First-principles data

r2SCAN+rVV10 run on rutile SnO2(110), hydroxylated with 4.7 terminal OH/nm² and 4.7 bridging OH/nm², reaction O-SnMe(NMe2)2* + H2O → O-SnMe(NMe2)(OH)* + HNMe2 (co-reactant's ligand exchange; following O-H* + SnMe(NMe2)3 → O-SnMe(NMe2)2* + HNMe2; the grafted Sn is bonded to one O and one OH of the surface), in-plane supercell area 1.29 nm² (remark: sensitive to the slab's thickness) finished: length of the new Sn-O bond in the product = 1.99 Å, length of the new H-O bond in the product = 1.03 Å